Relaxed structures from a DFT study of Pd at the coincidence interface of Cu(001) with TiN(001)

They can include metastable forms and reference structures, such as a clean host or a free molecule. Learned potentials proposed many of the starting structures, and made any amorphous part.

A periodic cell (Cu104N36PdTi36), relaxed in r2SCAN with the first 31 atoms held:
177
Lattice="-7.5849 5.0566 0 -5.0566 -7.5849 0 3.7924 -2.5283 23.6599" pbc="T T T"
Ti -2.956 -7.203 19.231
Ti -5.434 -5.484 19.231
N -3.381 -5.057 19.236
Ti -1.305 -4.626 19.229
Ti -8.009 -3.838 19.235
Ti -3.754 -2.96 19.229
N -1.678 -2.529 19.236
Ti 0.374 -2.102 19.231
N 2.525 -1.682 19.234
Ti -2.104 -0.383 19.231
N -0.001 -0.001 19.191
Ti -4.635 1.309 19.235
N -2.529 1.681 19.234
N -0.866 -6.723 19.313
N 0.861 -4.191 19.315
N -5.921 -3.395 19.315
Ti -6.322 -1.265 19.269
N -4.193 -0.863 19.313
Cu -1.182 -6.408 21.412
Cu 1.172 -3.877 21.412
Cu -6.232 -3.709 21.412
Cu -3.877 -1.178 21.412
Cu -6.346 -6.317 21.674
Cu -3.788 -6.297 21.678
Cu -1.272 -1.289 21.678
Cu 1.286 -1.269 21.674
Cu -1.25 -8.886 21.751
Cu -3.756 -3.778 21.751
Cu -1.303 -3.808 21.751
Cu -3.809 1.3 21.751
Cu -6.322 -1.265 21.855
Cu -5.052 -6.333 1.543
Cu -10.103 -3.805 1.534
Cu -7.576 -3.795 1.534
Cu -7.57 -1.283 1.55
Cu -5.039 1.252 1.536
Cu -2.513 1.262 1.533
Cu -7.56 3.789 1.543
Cu -5.035 -3.809 1.558
Cu -2.512 -3.801 1.554
Cu -10.085 -1.263 1.56
Cu -5.044 -1.261 1.552
Cu -2.525 -1.281 1.561
Cu -7.578 1.265 1.558
Cu -8.829 -5.066 3.319
Cu -6.308 -5.068 3.318
Cu -3.769 -5.073 3.342
Cu -8.834 -2.55 3.338
Cu -11.348 -2.535 3.329
Cu -6.303 -2.542 3.333
Cu -3.771 -2.54 3.344
Cu -1.237 -2.535 3.346
Cu -8.821 -0.012 3.35
Cu -6.301 -0.008 3.335
Cu -3.763 0 3.337
Cu -1.247 -0.014 3.327
Cu -6.293 2.516 3.322
Cu -5.046 -6.334 5.099
Cu -10.086 -3.832 5.124
Cu -7.565 -3.831 5.121
Cu -5.051 -3.821 5.107
Cu -2.495 -3.806 5.121
Cu -10.091 -1.29 5.134
Cu -7.557 -1.29 5.117
Cu -5.029 -1.272 5.1
Cu -2.484 -1.263 5.129
Cu 0.052 -1.273 5.105
Cu -7.529 1.262 5.125
Cu -5.021 1.27 5.116
Cu -2.5 1.274 5.122
Cu -3.777 -2.551 6.85
Cu -3.777 -7.651 6.898
Cu -3.824 -5.099 6.878
Cu -8.825 -2.602 6.873
Cu -6.282 -2.576 6.886
Cu -1.16 -2.503 6.881
Cu -8.795 -0.004 6.872
Cu -6.256 -0.013 6.882
Cu -3.756 0.021 6.867
Cu -1.201 0.054 6.898
Cu -6.33 -5.079 6.978
Cu -6.228 2.519 6.986
Cu -3.767 2.493 7.008
Cu -2.502 -6.425 8.503
Cu -2.518 -3.783 8.514
Cu -2.469 -1.168 8.49
Cu -7.511 -1.255 8.59
Cu -7.604 -3.741 8.682
Cu -4.992 -1.408 8.658
Cu -4.95 1.091 8.734
Cu -5.042 -6.344 8.766
Cu -5.015 -3.881 8.779
Cu 0.09 -1.213 8.764
Pd -7.519 1.289 8.882
Cu -10.035 -4.048 9.212
Cu -2.529 1.449 9.155
Cu -3.359 -5.117 10.259
Cu -1.702 -2.441 10.293
Cu -6.342 -2.621 10.388
Cu -8.834 -2.032 10.376
Cu -3.655 -0.482 10.41
Cu -6.236 -0.225 10.517
Cu -1.189 -0.097 10.542
Cu -3.703 -7.458 10.613
Cu -5.697 -5.234 10.948
Cu -1.079 -4.682 11.025
Cu -8.06 -4.212 11.036
Cu -3.997 -2.901 10.981
Cu 0.615 -2.226 11.009
Cu -4.7 1.608 11.064
N -2.978 -7.164 12.969
N -5.5 -5.467 12.976
Ti -3.381 -5.094 12.954
N -1.267 -4.636 12.988
Ti -10.127 -4.133 13.006
N -8.031 -3.791 13.004
Ti -5.93 -3.342 13.011
N -3.817 -2.936 12.98
Ti -1.715 -2.474 12.963
N 0.416 -2.113 12.996
Ti -8.39 -1.682 12.983
N -6.334 -1.256 13.018
Ti -4.283 -0.842 12.989
N -2.111 -0.413 12.985
Ti -0.013 0.008 12.994
Ti -6.745 0.831 13.03
N -4.645 1.268 13.02
Ti -2.529 1.606 13
N -3.38 -5.053 15.015
N -1.7 -2.526 15.021
N -0.01 0.003 15.028
N -2.536 1.685 15.034
N -5.068 3.378 15.037
Ti -2.949 -7.148 15.082
Ti -5.485 -5.469 15.063
Ti -1.285 -4.63 15.065
Ti -8.018 -3.797 15.071
N -5.91 -3.37 15.057
Ti -3.799 -2.952 15.065
Ti 0.407 -2.105 15.067
N -8.436 -1.681 15.05
Ti -6.333 -1.262 15.117
N -4.229 -0.843 15.054
Ti -2.128 -0.428 15.087
N -6.753 0.846 15.064
Ti -4.643 1.276 15.075
Ti -2.537 -9.261 17.159
N -2.953 -7.163 17.191
Ti -0.842 -6.74 17.187
N -5.479 -5.475 17.184
Ti -3.371 -5.065 17.157
N -1.269 -4.633 17.189
Ti 0.837 -4.22 17.184
N -8.008 -3.791 17.198
Ti -5.905 -3.364 17.185
N -3.8 -2.95 17.189
Ti -1.699 -2.518 17.159
N 0.412 -2.107 17.186
N -6.326 -1.264 17.236
Ti -4.225 -0.845 17.188
N -2.115 -0.42 17.194
Ti -0.005 0.001 17.156
N -4.644 1.265 17.199
Ti -2.529 1.677 17.158
Cu -2.506 -7.564 23.393
Cu 0.011 -7.615 23.432
Cu -2.499 -5.091 23.434
Cu -0.02 -5.063 23.431
Cu -7.545 -5.037 23.43
Cu -5.074 -5.046 23.395
Cu 2.5 -2.556 23.431
Cu -5.025 -2.528 23.428
Cu -2.544 -2.504 23.436
Cu 0.03 -2.549 23.393
Cu -5.053 0.02 23.431
Cu -2.539 -0.029 23.392
Cu 0.005 -0.004 23.417

A periodic cell (Cu104N36PdTi36), relaxed in r2SCAN with the first 31 atoms held:
177
Lattice="-7.5849 5.0566 0 -5.0566 -7.5849 0 3.7924 -2.5283 23.6599" pbc="T T T"
Ti -2.956 -7.203 19.231
Ti -5.434 -5.484 19.231
N -3.381 -5.057 19.236
Ti -1.305 -4.626 19.229
Ti -8.009 -3.838 19.235
Ti -3.754 -2.96 19.229
N -1.678 -2.529 19.236
Ti 0.374 -2.102 19.231
N 2.525 -1.682 19.234
Ti -2.104 -0.383 19.231
N -0.001 -0.001 19.191
Ti -4.635 1.309 19.235
N -2.529 1.681 19.234
N -0.866 -6.723 19.313
N 0.861 -4.191 19.315
N -5.921 -3.395 19.315
Ti -6.322 -1.265 19.269
N -4.193 -0.863 19.313
Cu -1.182 -6.408 21.412
Cu 1.172 -3.877 21.412
Cu -6.232 -3.709 21.412
Cu -3.877 -1.178 21.412
Cu -6.346 -6.317 21.674
Cu -3.788 -6.297 21.678
Cu -1.272 -1.289 21.678
Cu 1.286 -1.269 21.674
Cu -1.25 -8.886 21.751
Cu -3.756 -3.778 21.751
Cu -1.303 -3.808 21.751
Cu -3.809 1.3 21.751
Cu -6.322 -1.265 21.855
Cu -5.074 -6.322 1.541
Cu -10.124 -3.793 1.532
Cu -7.598 -3.783 1.532
Cu -7.592 -1.271 1.548
Cu -5.065 -1.247 1.548
Cu -5.06 1.265 1.532
Cu -2.534 1.273 1.533
Cu -7.583 3.801 1.542
Cu -5.057 -3.797 1.556
Cu -2.535 -3.787 1.552
Cu -10.108 -1.252 1.559
Cu -2.548 -1.267 1.559
Cu -7.6 1.279 1.557
Cu -3.804 -5.056 3.338
Cu -6.34 -5.049 3.315
Cu -11.381 -2.519 3.327
Cu -8.865 -2.534 3.336
Cu -6.332 -2.522 3.329
Cu -3.807 -2.519 3.342
Cu -1.275 -2.514 3.345
Cu -8.854 0.004 3.343
Cu -6.33 0.009 3.331
Cu -3.798 0.02 3.336
Cu -1.28 0.004 3.328
Cu -6.323 2.536 3.319
Cu -3.804 2.536 3.318
Cu -5.087 -6.307 5.095
Cu -10.122 -3.808 5.123
Cu -7.602 -3.805 5.115
Cu -5.097 -3.793 5.106
Cu -2.547 -3.786 5.108
Cu -10.133 -1.271 5.128
Cu -7.596 -1.27 5.108
Cu 0.008 -1.252 5.1
Cu -5.071 -1.243 5.109
Cu -2.54 -1.233 5.13
Cu -7.572 1.282 5.105
Cu -5.063 1.295 5.117
Cu -2.542 1.302 5.121
Cu -8.845 0.024 6.849
Cu -3.824 -7.629 6.887
Cu -3.884 -5.069 6.876
Cu -8.857 -2.573 6.88
Cu -6.342 -2.54 6.891
Cu -3.832 -2.532 6.852
Cu -1.221 -2.496 6.853
Cu -6.332 0.029 6.887
Cu -3.818 0.077 6.887
Cu -1.255 0.082 6.878
Cu -8.857 -5.044 7.005
Cu -6.378 -5.04 6.988
Cu -6.295 2.536 6.969
Cu -2.555 -6.391 8.475
Cu -2.551 -3.782 8.501
Cu -2.522 -1.155 8.462
Cu -5.08 -1.336 8.603
Cu -7.601 -1.161 8.627
Cu -5.122 -6.32 8.75
Cu -7.607 -3.679 8.719
Cu -0.005 -1.23 8.697
Cu -5.07 1.208 8.722
Cu -5.059 -3.832 8.822
Cu -7.636 1.319 8.762
Cu -10.071 -3.931 9.053
Cu -2.619 1.479 9.173
Cu -3.369 -5.129 10.257
Cu -1.76 -2.444 10.261
Cu -6.36 -2.447 10.432
Cu -8.934 -2.041 10.378
Cu -3.739 -0.563 10.378
Cu -6.288 -0.021 10.406
Cu -3.817 -7.459 10.517
Cu -1.283 -0.09 10.543
Pd 0.682 -2.377 10.907
Cu -5.688 -5.252 10.96
Cu -1.074 -4.677 10.964
Cu -4.021 -2.948 11.008
Cu -7.995 -4.154 11.056
Cu -4.521 1.58 11.06
N -2.955 -7.177 12.98
N -5.484 -5.475 12.982
Ti -3.357 -5.105 12.951
N -1.247 -4.647 12.973
Ti -10.114 -4.147 13.006
N -8.01 -3.799 13.016
Ti -5.915 -3.351 13.024
N -3.797 -2.95 12.989
Ti -1.682 -2.492 12.958
N 0.435 -2.111 13.032
Ti -8.376 -1.686 12.979
N -6.317 -1.269 13.019
Ti -4.258 -0.853 12.984
N -2.082 -0.426 12.974
Ti 0.011 -0.012 12.989
Ti -6.722 0.806 13.016
N -4.619 1.254 13.022
Ti -2.505 1.6 13.005
N -3.365 -5.061 15.015
N -1.685 -2.534 15.017
N 0.004 -0.004 15.026
N -2.522 1.677 15.037
N -5.054 3.37 15.035
Ti -2.936 -7.155 15.085
Ti -5.469 -5.477 15.064
Ti -1.269 -4.637 15.062
Ti -8.006 -3.804 15.073
N -5.896 -3.377 15.062
Ti -3.783 -2.959 15.063
Ti 0.423 -2.118 15.087
N -8.422 -1.687 15.051
Ti -6.318 -1.268 15.119
N -4.212 -0.851 15.052
Ti -2.111 -0.437 15.084
N -6.739 0.838 15.059
Ti -4.627 1.264 15.074
Ti -2.529 -9.265 17.16
N -2.946 -7.166 17.194
Ti -0.837 -6.74 17.187
N -5.473 -5.478 17.185
Ti -3.363 -5.068 17.158
N -1.262 -4.636 17.189
Ti 0.843 -4.226 17.186
N -8.002 -3.794 17.199
Ti -5.9 -3.366 17.183
N -3.793 -2.953 17.189
Ti -1.692 -2.523 17.16
N 0.418 -2.111 17.187
N -6.32 -1.267 17.237
Ti -4.218 -0.847 17.188
N -2.109 -0.423 17.194
Ti 0 0 17.158
N -4.637 1.261 17.2
Ti -2.522 1.672 17.159
Cu -2.517 -7.559 23.391
Cu -0.001 -7.608 23.431
Cu -2.511 -5.084 23.434
Cu -0.03 -5.059 23.429
Cu -7.556 -5.032 23.43
Cu -5.085 -5.039 23.392
Cu 2.489 -2.55 23.429
Cu -5.035 -2.523 23.429
Cu -2.556 -2.496 23.434
Cu 0.019 -2.542 23.392
Cu -5.066 0.028 23.431
Cu -2.55 -0.023 23.391
Cu -0.005 0.002 23.417

A periodic cell (Cu104N36PdTi36), relaxed in r2SCAN with the first 31 atoms held:
177
Lattice="-7.5849 5.0566 0 -5.0566 -7.5849 0 3.7924 -2.5283 23.6599" pbc="T T T"
Ti -2.956 -7.203 19.231
Ti -5.434 -5.484 19.231
N -3.381 -5.057 19.236
Ti -1.305 -4.626 19.229
Ti -8.009 -3.838 19.235
Ti -3.754 -2.96 19.229
N -1.678 -2.529 19.236
Ti 0.374 -2.102 19.231
N 2.525 -1.682 19.234
Ti -2.104 -0.383 19.231
N -0.001 -0.001 19.191
Ti -4.635 1.309 19.235
N -2.529 1.681 19.234
N -0.866 -6.723 19.313
N 0.861 -4.191 19.315
N -5.921 -3.395 19.315
Ti -6.322 -1.265 19.269
N -4.193 -0.863 19.313
Cu -1.182 -6.408 21.412
Cu 1.172 -3.877 21.412
Cu -6.232 -3.709 21.412
Cu -3.877 -1.178 21.412
Cu -6.346 -6.317 21.674
Cu -3.788 -6.297 21.678
Cu -1.272 -1.289 21.678
Cu 1.286 -1.269 21.674
Cu -1.25 -8.886 21.751
Cu -3.756 -3.778 21.751
Cu -1.303 -3.808 21.751
Cu -3.809 1.3 21.751
Cu -6.322 -1.265 21.855
Cu -5.061 -6.328 1.539
Cu -10.11 -3.801 1.532
Cu -7.586 -3.791 1.533
Cu -2.522 -3.795 1.548
Cu -7.578 -1.278 1.547
Cu -5.053 -1.254 1.548
Cu -5.046 1.258 1.533
Cu -2.522 1.267 1.533
Cu -7.569 3.795 1.539
Cu -5.044 -3.804 1.554
Cu -10.096 -1.259 1.555
Cu -2.536 -1.272 1.557
Cu -7.585 1.272 1.557
Cu -8.84 -5.06 3.322
Cu -6.319 -5.06 3.314
Cu -3.785 -5.067 3.336
Cu -11.363 -2.527 3.325
Cu -8.847 -2.543 3.333
Cu -6.314 -2.535 3.328
Cu -3.785 -2.53 3.336
Cu -1.255 -2.522 3.336
Cu -8.837 -0.005 3.337
Cu -6.311 0.001 3.332
Cu -3.778 0.01 3.338
Cu -1.26 -0.005 3.325
Cu -6.305 2.528 3.319
Cu -5.058 -6.325 5.101
Cu -10.101 -3.813 5.12
Cu -7.574 -3.817 5.114
Cu -5.065 -3.811 5.102
Cu -2.518 -3.795 5.106
Cu -10.11 -1.279 5.128
Cu -7.577 -1.28 5.103
Cu -5.044 -1.267 5.099
Cu -2.506 -1.253 5.128
Cu 0.029 -1.261 5.102
Cu -7.56 1.276 5.1
Cu -5.041 1.283 5.115
Cu -2.508 1.282 5.12
Cu -3.788 -7.644 6.908
Cu -3.84 -5.082 6.876
Cu -8.826 -2.573 6.872
Cu -6.3 -2.562 6.885
Cu -3.793 -2.55 6.855
Cu -1.196 -2.505 6.886
Cu -8.82 0.026 6.861
Cu -6.312 -0.003 6.852
Cu -3.78 0.034 6.853
Cu -1.215 0.056 6.899
Cu -6.299 2.531 6.945
Cu -8.823 -5.05 6.967
Cu -6.334 -5.07 6.979
Cu -2.504 -6.379 8.488
Cu -2.535 -3.782 8.545
Cu -2.496 -1.156 8.483
Cu -5.025 -1.402 8.648
Cu -7.535 -1.193 8.594
Cu -7.588 -3.714 8.691
Cu -5.039 -6.361 8.764
Cu -5.03 -3.879 8.798
Cu 0.061 -1.271 8.762
Pd -5.049 1.194 8.759
Cu -7.638 1.288 8.828
Cu -10.04 -3.851 9.028
Cu -2.495 1.46 9.141
Cu -3.377 -5.159 10.275
Cu -1.679 -2.416 10.272
Cu -6.34 -2.564 10.407
Cu -8.85 -2.002 10.375
Cu -3.68 -0.514 10.408
Cu -6.334 -0.145 10.501
Cu -1.204 -0.087 10.541
Cu -3.73 -7.513 10.596
Cu -5.714 -5.222 10.941
Cu 0.658 -2.361 10.947
Cu -1.098 -4.641 10.997
Cu -8.065 -4.188 11.032
Cu -3.972 -2.932 10.981
Cu -4.64 1.566 11.147
N -2.972 -7.171 12.967
N -5.496 -5.471 12.975
Ti -3.374 -5.097 12.958
N -1.261 -4.641 12.988
Ti -10.131 -4.131 13.014
N -8.025 -3.794 13.005
Ti -5.923 -3.346 13.015
N -3.808 -2.944 12.981
Ti -1.696 -2.485 12.957
N 0.428 -2.121 12.979
Ti -8.379 -1.681 12.975
N -6.324 -1.263 13.019
Ti -4.269 -0.857 12.997
N -2.098 -0.419 12.984
Ti -0.009 -0.006 12.991
Ti -6.744 0.821 13.036
N -4.631 1.255 13.049
Ti -2.508 1.608 13.009
N -3.375 -5.058 15.017
N -1.693 -2.531 15.019
N -0.004 -0.001 15.026
N -2.528 1.682 15.038
N -5.063 3.376 15.039
Ti -2.943 -7.149 15.082
Ti -5.478 -5.474 15.066
Ti -1.281 -4.635 15.067
Ti -8.014 -3.799 15.07
N -5.904 -3.374 15.059
Ti -3.791 -2.958 15.066
Ti 0.413 -2.112 15.069
N -8.431 -1.684 15.05
Ti -6.329 -1.266 15.119
N -4.221 -0.849 15.056
Ti -2.121 -0.433 15.088
N -6.748 0.842 15.067
Ti -4.633 1.271 15.08
Ti -2.535 -9.261 17.16
N -2.95 -7.164 17.191
Ti -0.839 -6.741 17.189
N -5.476 -5.476 17.185
Ti -3.369 -5.066 17.156
N -1.266 -4.635 17.189
Ti 0.838 -4.222 17.186
N -8.006 -3.792 17.198
Ti -5.904 -3.365 17.184
N -3.797 -2.952 17.19
Ti -1.693 -2.52 17.159
N 0.415 -2.109 17.187
N -6.324 -1.265 17.238
Ti -4.222 -0.848 17.189
N -2.112 -0.422 17.195
Ti -0.003 -0.003 17.156
N -4.641 1.263 17.202
Ti -2.524 1.676 17.16
Cu -2.511 -7.562 23.391
Cu 0.005 -7.612 23.43
Cu -2.504 -5.088 23.433
Cu -0.024 -5.06 23.428
Cu -7.548 -5.035 23.428
Cu -5.078 -5.043 23.393
Cu 2.495 -2.553 23.429
Cu -5.028 -2.526 23.428
Cu -2.549 -2.5 23.434
Cu 0.025 -2.545 23.392
Cu -5.058 0.023 23.431
Cu -2.543 -0.027 23.391
Cu 0.002 -0.001 23.416

A slab (Cu104N36PdTi36), relaxed in r2SCAN with the first 31 atoms held:
177
Lattice="-7.5849 5.0566 0 -5.0566 -7.5849 0 0 0 35.75" pbc="T T F"
Ti -5.434 -5.484 12.796
N -3.381 -5.057 12.801
Ti -8.009 -3.838 12.8
Ti -3.754 -2.96 12.795
Ti -10.541 -2.147 12.797
Ti -6.322 -1.265 12.835
Ti -2.104 -0.383 12.797
N -0.001 -0.001 12.756
Ti -8.89 0.43 12.795
Ti -4.635 1.309 12.8
N -2.529 1.681 12.799
N -9.263 2.527 12.801
Ti -7.211 2.954 12.796
N -5.06 3.374 12.799
N -5.921 -3.395 12.881
N -8.451 -1.667 12.879
N -4.193 -0.863 12.879
N -6.724 0.865 12.881
Cu -6.232 -3.709 14.977
Cu -8.767 -1.352 14.977
Cu -3.877 -1.178 14.977
Cu -6.413 1.179 14.977
Cu -6.346 -6.317 15.24
Cu -1.272 -1.289 15.243
Cu -11.373 -1.241 15.243
Cu -6.299 3.787 15.24
Cu -8.835 -3.83 15.317
Cu -3.756 -3.778 15.316
Cu -8.888 1.248 15.316
Cu -3.809 1.3 15.317
Cu -6.322 -1.265 15.42
N -5.481 -5.48 6.497
N -8.008 -3.792 6.499
N -3.796 -2.951 6.499
N -10.537 -2.107 6.498
N -6.323 -1.265 6.51
N -2.108 -0.423 6.498
N -8.85 0.42 6.499
N -4.637 1.261 6.5
N -7.165 2.949 6.497
Ti -1.691 -2.53 6.649
Ti -10.954 0 6.649
Ti -0.002 -0.001 6.64
Ti -2.531 1.688 6.649
Ti -5.058 3.367 6.649
Ti -5.899 -3.368 6.661
Ti -8.425 -1.689 6.661
Ti -4.22 -0.842 6.661
Ti -6.746 0.838 6.661
N -3.371 -5.058 8.605
N -5.9 -3.369 8.628
N -1.689 -2.529 8.605
N -8.426 -1.688 8.629
N -4.219 -0.842 8.629
N -0.002 -0.001 8.594
N -6.745 0.839 8.628
N -2.53 1.686 8.606
N -5.059 3.369 8.606
Ti -5.478 -5.474 8.655
Ti -8.005 -3.792 8.66
Ti -3.796 -2.947 8.66
Ti -10.532 -2.11 8.656
Ti -6.323 -1.265 8.674
Ti -2.114 -0.421 8.656
Ti -8.849 0.417 8.66
Ti -4.64 1.262 8.66
Ti -7.167 2.944 8.655
Ti -5.904 -3.371 10.73
Ti -1.688 -2.526 10.706
Ti -8.428 -1.686 10.731
Ti -4.217 -0.844 10.731
Ti -10.957 -0.004 10.706
Ti -0.002 -0.001 10.709
Ti -6.742 0.841 10.73
Ti -2.529 1.685 10.707
Ti -5.06 3.37 10.707
N -5.477 -5.478 10.764
N -8.006 -3.791 10.775
N -3.797 -2.949 10.773
N -10.535 -2.11 10.765
N -6.323 -1.265 10.804
N -2.111 -0.42 10.765
N -8.849 0.419 10.773
N -4.639 1.261 10.776
N -7.169 2.948 10.764
Cu -7.554 -5.035 16.999
Cu -5.082 -5.043 16.962
Cu -7.584 -2.554 16.998
Cu -10.1 -2.506 16.962
Cu -5.034 -2.526 16.999
Cu -2.552 -2.497 17.001
Cu -10.094 -0.032 17.003
Cu -7.612 -0.004 16.999
Cu -5.062 0.024 17
Cu -2.545 -0.024 16.963
Cu -0.003 -0.001 16.989
Cu -7.564 2.513 16.961
Cu -5.091 2.506 17.002
Cu -6.326 -6.327 18.771
Cu -8.862 -3.796 18.778
Cu -6.314 -3.789 18.789
Cu -3.792 -3.805 18.777
Cu -11.386 -1.262 18.769
Cu -8.847 -1.276 18.788
Cu -6.324 -1.266 18.782
Cu -3.799 -1.255 18.789
Cu -1.26 -1.269 18.772
Cu -8.855 1.277 18.778
Cu -6.335 1.26 18.789
Cu -3.782 1.268 18.778
Cu -6.32 3.798 18.771
Cu -7.585 -5.055 20.573
Cu -5.06 -5.064 20.569
Cu -10.123 -2.525 20.569
Cu -7.589 -2.535 20.575
Cu -5.054 -2.532 20.573
Cu -2.535 -2.528 20.572
Cu -10.114 -0.004 20.569
Cu -7.596 0 20.573
Cu -5.059 0.005 20.568
Cu -2.523 -0.003 20.57
Cu -0.002 0.001 20.568
Cu -7.584 2.534 20.572
Cu -5.061 2.527 20.57
Cu -6.324 -1.264 22.346
Cu -6.324 -6.322 22.363
Cu -8.856 -3.792 22.354
Cu -6.322 -3.795 22.359
Cu -3.795 -3.798 22.36
Cu -11.382 -1.264 22.363
Cu -8.853 -1.268 22.364
Cu -3.797 -1.262 22.355
Cu -1.264 -1.266 22.357
Cu -8.855 1.267 22.354
Cu -6.325 1.263 22.355
Cu -3.793 1.263 22.351
Cu -6.323 3.794 22.363
Cu -7.597 -5.056 24.148
Cu -7.579 -2.529 24.147
Cu -5.061 -2.522 24.144
Cu -2.534 -2.521 24.148
Cu -10.112 0.003 24.149
Cu -7.584 -0.002 24.143
Cu -5.061 -0.001 24.145
Cu -2.537 -0.001 24.145
Cu -7.588 2.519 24.149
Cu -5.059 2.52 24.144
Cu -5.064 -5.054 24.151
Cu -10.113 -2.532 24.151
Cu -0.006 -0.005 24.151
Cu -6.327 -6.323 25.935
Cu -8.856 -3.784 25.944
Cu -6.322 -3.801 25.945
Cu -3.799 -3.792 25.936
Cu -11.381 -1.264 25.922
Cu -8.85 -1.264 25.937
Cu -6.322 -1.267 25.949
Cu -1.26 -1.264 25.944
Cu -8.861 1.261 25.945
Cu -3.799 1.265 25.949
Cu -6.321 3.79 25.936
Cu -3.795 -1.261 25.95
Cu -6.327 1.259 25.95
Cu -7.606 -5.055 27.678
Cu -5.096 -5.06 27.702
Cu -5.052 -2.58 27.691
Cu -10.084 -2.526 27.702
Cu -7.572 -2.532 27.679
Cu -2.529 -2.513 27.678
Cu -10.121 0.033 27.702
Cu -7.641 -0.008 27.693
Cu -2.481 0.005 27.693
Cu -7.592 2.512 27.679
Cu -5.069 2.579 27.69
Cu -7.586 5.022 27.699
Pd -5.061 -0.001 27.834
Cu -11.385 -1.266 29.255
